DFT results

When gaseous TaO(OEt)3 is calculated with PBE0-D3(BJ), the shortest Ta-O distance (centre to ligand) is 1.726 Å, the longest Ta-O distance (centre to ligand) is 1.887 Å, the intrinsic atomic orbital charge on the central Ta is 1.75 e and the Bader charge on the central Ta is 2.85 e.

We ran HSE06-D3//r²SCAN+rVV10 on Zr(NMe2)4 adsorbed on hydroxylated monoclinic HfO2(-111), with 2.3 terminal OH, 2.3 bridging OH and 2.3 H2O per nm² (coverage 0.76 per nm², intact) (remark: not checked against measurements; at best metastable, as a reacted form is lower in r2SCAN+rVV10) and found that its adsorption energy (negative if bound) is -1.81 eV.

We ran PBE0-D3(BJ)//ωB97X-D3(BJ) on the removal of one oxygen atom from an isolated VO(OH)3 molecule to leave V(OH)3 (remark: not checked against measurements) and found that its bond dissociation energy at 0 K is 5.81 eV.

We ran harmonic transition-state theory on rev-vdW-DF2 on the reaction CH3C(CH2)CH3* → CH3C(CH2)CH2* + H* on Al-terminated RuAl(100) precovered with 1.9 tmm per nm² (1.07 nm² cell, tmm: trimethylenemethane) (remark: this method missed its lab check on clean surfaces' barriers) and found that its log10 of the forward rate constant in s⁻¹ (200 °C) is 3.5, its log10 of the forward rate constant in s⁻¹ (300 °C) is 5.2, its log10 of the forward rate constant in s⁻¹ (400 °C) is 6.3 and its log10 of the backward rate constant in s⁻¹ (300 °C, per site at unit coverages) is 1.3.

When the aqueous cleavage of the Si-O bond of Si(OH)3-OSiH3 (a cluster model of SiO2) by acid hydrolysis with H3O⁺ (1 further explicit water, etchant at 1 mol/L, associative path) is calculated with ωB97M-V/SMD//B3LYP-D4 (remark: this method missed its lab check; with so few waters the separated reactants lie too high, so the etchant seems too reactive), the gas-phase electronic part of the Gibbs energy barrier at 25 °C is -78.2 kJ/mol, the continuum solvation part of the Gibbs energy barrier at 25 °C is 90.2 kJ/mol, the zero-point part of the Gibbs energy barrier at 25 °C is 16.5 kJ/mol, the thermal enthalpy part of the Gibbs energy barrier at 25 °C is -0.7 kJ/mol and the entropic (-TΔS) part of the Gibbs energy barrier at 25 °C is 47.6 kJ/mol.

We ran ωB97X-D3(BJ) on the gas-phase abstraction TaBr5 + SiCl3 → TaBr4 + SiBrCl3 and found that its reaction entropy at 298 K and 1 bar is 5.5 J/(mol K) and its zero-point contribution to the reaction enthalpy is 1.9 kJ/mol.

We ran r²SCAN+rVV10 on wurtzite GaN with 33.3% Gd on the cation sublattice ((0001) film at +2% biaxial strain, one quasi-random Ga32Gd16N48 cell, single domain) (remark: this method missed its lab check) and found that its piezoelectric constant d33,f of a clamped film (along its normal) is 9.04 pm/V.

When Al(CH3)3 adsorbed on Si(100)-(2×1) with each dimer atom bonded to a single H (coverage 0.85 per nm², intact) is calculated with r²SCAN+rVV10, the deformation energy of the surface is 0.03 eV, the deformation energy of the adsorbate is 0.05 eV, the interaction energy of the deformed adsorbate and surface is -0.59 eV and the nonlocal dispersion term of the adsorption energy is -0.30 eV.

We ran r2SCAN on hexagonal AlN (aluminum nitride) (space group No. 186) (wurtzite structure, under a constant hydrostatic tension of 2 GPa, in tension along [0001], other stresses relaxed, stress and strain counted from the hydrostatic state) and found that its stiffness of the softest long-wavelength acoustic wave (at 15% tensile strain) is 16.6 GPa.

When the gas-phase reaction [FeCl3]2 → 2 FeCl3 is calculated with PBE0-D3(BJ) (remark: a ground state's spin is unsure), the dissociation enthalpy at 298 K is 148.9 kJ/mol and the reaction entropy at 298 K and 1 bar is 200 J/(mol K).

When the reaction Si-H* + SiHCl3 → Si-Cl* + SiH2Cl2 on H/Si0.5Ge0.5(100)-(2×1) (two H per dimer, one on each atom) (1.22 nm² cell, gas at 10 Pa) is calculated with transition-state theory on optB88-vdW//r²SCAN+rVV10 (remark: r2SCAN+rVV10 missed its lab check on sticking probabilities; one random arrangement of the alloy; with estimated vibrations), the log10 of the rate constant of the reaction from the adsorbed state in s⁻¹ (250 °C) is -2.0.

When a C–H defect pair (C_Si–H_i) in beta-silicon nitride (charge 0, spin 1/2, about Cs symmetry, nucleus: N with 1 C at 1.47 Å and 2 Si at 1.77 to 1.80 Å, 1.47 Å from the atom with the most spin, mean of 2 alike) is calculated with r²SCAN on HSE06 geometries (remark: this charge is never the stable one; in a test radical the isotropic part was over 25% off the all-electron value), the isotropic ¹⁴N hyperfine coupling a is 10.9 MHz and the axial ¹⁴N hyperfine coupling b (A∥ = a + 2b) is 3.11 MHz.

When the H-transfer step from adsorbed CH3C(CH)OH to the Ir(211) surface, CH3C(CH)OH* → CH3C(CH)O* + H* is calculated with harmonic transition-state theory on r²SCAN+rVV10//rev-vdW-DF2 (remark: the same calculation in rev-vdW-DF2 missed its lab check on barriers; the barrier may be too low, as DFT didn't follow the whole path), the log10 of the forward rate constant in s⁻¹ (200 °C) is 9.1, the log10 of the forward rate constant in s⁻¹ (300 °C) is 9.8, the log10 of the forward rate constant in s⁻¹ (400 °C) is 10.3 and the log10 of the backward rate constant in s⁻¹ (300 °C, per site at unit coverages) is 2.7.

We ran HSE06 on Os on the Ga site (Os_Ga) in monoclinic InGaZnO4 (IGZO) (space group No. 10) (with its cations ordered, net spin 1 μB at charge +2 and 0 μB at charge +1) (remark: the spin is unsure; such values missed their lab check) and found that its relaxation energy (charge +2, from the geometry of charge +1) is 0.92 eV, its Huang Rhys factor (charge +2, from the geometry of charge +1) is 22, its effective phonon energy (charge +2, along the +2/+1 configuration coordinate) is 37 meV, its relaxation energy (charge +1, from the geometry of charge +2) is 0.93 eV, its Huang Rhys factor (charge +1, from the geometry of charge +2) is 22 and its effective phonon energy (charge +1, along the +2/+1 configuration coordinate) is 36 meV.

When the gas-phase dissociation SiMe2(iPr)⁻ → SiMe(iPr) + CH3⁻ is calculated with ωB97M-V//ωB97X-D3(BJ) (remark: not checked against measurements), the dissociation energy at 0 K is 3.61 eV.

When the reaction RuO3(OH)* + H2 → (RuO3(OH)·H2)* (with its H-H bond parted) on amorphous Al2O3 with 7.2 OH per nm², carrying the product of O-H* + RuO4 → O-RuO3(OH)* (1.11 nm² cell, gas at 10 Pa) is calculated with transition-state theory on rev-vdW-DF2//r²SCAN+rVV10 (remark: not checked against measurements; one patch of a glass that a learned potential made; the slab has a lower form), the log10 of the net rate per site in s⁻¹, ignoring competing reactions (150 °C) is 1.9, the log10 of the net rate per site in s⁻¹, ignoring competing reactions (250 °C) is 2.1, the log10 of the net rate per site in s⁻¹, ignoring competing reactions (350 °C) is 2.3 and the log10 of the net rate per site in s⁻¹, ignoring competing reactions (450 °C) is 2.4.

When the reaction Si-CH3 + HF → Si-F + CH4 of one molecule with one Si-CH3 bond in porous carbon-doped oxide (SiCOH) with a methyl-to-silicon ratio of 2:3 (Si27C18O45H54 supercell) (lowest found in a search over such bonds) is calculated with r²SCAN on r²SCAN+rVV10 geometries (remark: the same calculation in r2SCAN+rVV10 missed its lab check on reaction energies; the glass is a bond-switching model), the reaction energy (from the free gas and the empty glass, with the by-product removed to the gas, negative if favourable) is -1.82 eV.

We ran transition-state theory on rev-vdW-DF2//r²SCAN+rVV10 on the reaction C4H11OSi* + H2 → SiMe3(OMe) + H* at a full inhibitor layer of methoxytrimethylsilane (bound by SiMe3(OMe) → SiC4H11O* + ½ H2; 2.6 per nm²) on bare Mo(110) (1.54 nm² cell, gas at 10 Pa) (remark: r2SCAN+rVV10 missed its lab check on layers' densities and losses; a barrierless path may exist; a higher saddle may lie on the way; a lower path may exist; the adsorbed molecule has a nearly broken bond; the saddle covers only part of the step) and found that its Arrhenius activation energy of the reaction from the adsorbed state (250 °C) is 0.51 eV and its log10 of the rate constant of the reaction from the adsorbed state in s⁻¹ (250 °C) is 6.8.

When cubic ZrCu4Ag (space group No. 216) (r2SCAN structure) is calculated with LAK, the ballistic conductance per area (across the (001) plane) is 0.604 ×10¹⁵ S/m², the ballistic conductance per area (across the (110) plane) is 0.645 ×10¹⁵ S/m² and the ballistic conductance per area (across the (111) plane) is 0.630 ×10¹⁵ S/m².

When the reaction Si-C + HF → Si-F + H-C of one molecule with one Si-C bond in a-SiOCN containing 11 at.% H (Si40O40N18C10H14 cell) (at one 1.86 Å bond picked as typical, with the attacked Si bonded to 2 O, 1 N and 1 C, and the leaving C to 2 H and 2 Si at angles of 109°, 110° and 112° to the bond, before the molecule comes) is calculated with r²SCAN+rVV10 (remark: the glass is a bond-switching model), the Bader charge of the attacked Si is 3.12 e and the Bader charge of the leaving C is -1.48 e.

We ran HSE06 on r²SCAN geometries on an O atom (bonded to 3 In at 2.06 to 2.08 Å) in In2O3 in the amorphous phase (defect-free, quenched sample 2) (remark: such values missed their lab check; a learned potential made the glass) and found that its quadrupole coupling C_Q of ¹⁷O is 5.37 MHz.

We ran LDA on wurtzite GaN with 16.7% Yb on the cation sublattice (stress-free, one quasi-random Ga40Yb8N48 cell) (remark: the same calculation in r2SCAN+rVV10 missed its lab check) and found that its optical permittivity perpendicular to c is 6.00 and its optical permittivity along c is 6.14.

We ran PBEsol on monoclinic Hf0.5Zr0.5O2, space group P21/c, with Si substituted on 3.12% of the cation sublattice (stress-free, one quasi-random Zr16Hf15SiO64 cell) (remark: not checked against measurements) and found that its shortest edge of the pseudocubic cell is 5.101 Å, its middle edge of the pseudocubic cell is 5.165 Å and its longest edge of the pseudocubic cell is 5.303 Å.

When one N atom replacing one O atom in amorphous In-Ga-Zn oxide (In:Ga:Zn atomic ratio 1:3:2) (at an O site originally bonded to Ga at 1.86 Å, Ga at 1.87 Å, Ga at 2.19 Å, In at 2.30 Å) is calculated with HSE06 (remark: a learned potential made the glass; not checked against measurements, and a related check on crystals missed; one site in one model; includes a lasting rearrangement of the glass), the transition level above valence band (+1/-1) is 1.74 eV.

When Al(CH3CH(CH2)CH3)I2* → Al(CH3CH(CH2)CH3)I* + I* on the Al-terminated Al3Ti(110) surface is calculated with harmonic transition-state theory on RPBE//rev-vdW-DF2 (remark: an adsorbate has partly split), the log10 of the forward rate constant in s⁻¹ (200 °C) is 12.2, the log10 of the forward rate constant in s⁻¹ (300 °C) is 12.2 and the log10 of the forward rate constant in s⁻¹ (400 °C) is 12.3.

We ran r²SCAN-D4//ωB97X-D3(BJ) on the removal of one chlorine atom from an isolated AlCl2Br molecule to leave AlClBr (remark: not checked against measurements) and found that its bond dissociation energy at 0 K is 4.83 eV.

When Pt(110) + 13.8 Cl/nm² (adsorbed on the bare surface) (0.87 nm² cell) is calculated with r²SCAN+rVV10 (remark: a rebuilt layer, which a real surface needn't reach; its electronic state is in doubt; r2SCAN+rVV10's magnetism here may be an artefact), the mean Bader charge before the modification (lifted surface Pt bonded to 6 Cl of the added atoms) is -0.03 e and the mean Bader charge after the modification (lifted surface Pt bonded to 6 Cl of the added atoms) is 1.06 e.

We ran rev-vdW-DF2//r²SCAN+rVV10 on the etch step *NH2 + *NH → *N + NH3(g) (NH3 forming from NH2 and a neighbouring NH; once the site has reacted with 3 HCl) on bare TiN(100) surface (1.16 nm² cell) (remark: not checked against measurements; its electronic state is in doubt; the initial surface has a lower form; the initial surface may have a lower form) and found that its reaction energy (to the adsorbed products, before desorption) is -1.64 eV.

We ran LAK on r²SCAN geometries on an O atom (bonded to 2 In and 2 Zn at 1.89 to 2.19 Å) in amorphous oxide with a metal composition of In:Ga:Zn = 2:1:1 (defect-free, quenched sample 4) (remark: such values missed their lab check; a learned potential made the glass) and found that its quadrupole coupling C_Q of ¹⁷O is 1.35 MHz.

We ran r²SCAN+rVV10 on (Sc, Ta):Hf0.5Zr0.5O2, antipolar orthorhombic Pbca, Sc/(all cations) = 6.25%, Ta/(all cations) = 6.25% (stress-free, one quasi-random Hf14Zr14Sc2Ta2O64 cell) (remark: not checked against measurements) and found that its energy relative to the polar Pca21 phase is -15.7 meV per formula unit.

We ran PW6B95-D3(BJ)//ωB97X-D3(BJ) on the gas-phase reaction between MoF5 and SiCl2 yielding the insertion product Mo(SiCl2F)F4 (remark: the same calculation in ωB97M-V missed its lab check on transition metals' reaction enthalpies) and found that its reaction enthalpy at 298 K is -199.2 kJ/mol.

When gaseous Pd(PF3) (name: (trifluorophosphine)palladium) is calculated with ωB97M-V//ωB97X-D3(BJ) (remark: not checked against measurements), the vertical ionization energy is 8.76 eV, the adiabatic ionization energy is 8.40 eV, the vertical electron affinity is 0.40 eV, the adiabatic electron affinity is 0.52 eV and the anion vertical detachment energy is 0.60 eV.